Calculated properties

monoclinic ordered Mg4.5Hg0.5Al2Se8 (space group C2, monoclinic) | HSE | theoretical energy gap including spin-orbit interaction 2.72 eV
AlTa2Ti2C3 MAX phase | r²SCAN | magnetic moment per atom 0.0 μ_B/atom
orthorhombic Mo3Ta2Mg2N8 (space group Cmcm, orthorhombic) | HSE | theoretical VBM–CBM gap 0.8 eV
K4Nb9O16 (space group Fmm2) | LDA | magnetic moment per atom 0.0 μ_B/atom
rhombohedral Ge3Ir2S3 (space group R-3, rhombohedral) | r²SCAN | theoretical Eg (direct) 0.39 eV
hexagonal Pd6Ge2Te(10-12) surface (space group P-62c, hexagonal) | r²SCAN (remark: on (10−12), next to Pd) | r2SCAN H2(g) dissociative chemisorption barrier 0 eV | DFT-r2SCAN reaction barrier for H2 dissociation from the adsorbed molecular precursor 0.29 eV | r2SCAN TS energy for H2 dissociation relative to the gas-phase molecule and clean surface 0.00 eV | DFT-r2SCAN energy of side-by-side H2 dissociation products -0.13 eV
paralstonite Ba0.5Ca0.5CO3 | r²SCAN | magnetic moment per atom 0.0 μ_B/atom
MgIn3As3Te (space group R3m), (11-20) surface | r2SCAN+rVV10 | ionization energy 5.2 eV
hexagonal WMgN2 (space group P-6m2, hexagonal) | r²SCAN | density 9.95 g/cm^3 | energy of cohesion 5.77 eV per atom
trigonal YBa26O26N (space group P-3m1, trigonal) | r²SCAN | formation energy from the elements -2.7 eV per atom
rhombohedral Bi2Ca3Rb2O9 (space group R32, rhombohedral) | r2SCAN0 | formation energy from the elements -2.0 eV per atom
tetragonal MoCu2O4 (space group I4_1/amd, tetragonal) | r2SCAN+U | density 4.68 g/cm^3 | energy relative to competing phases 96 meV per atom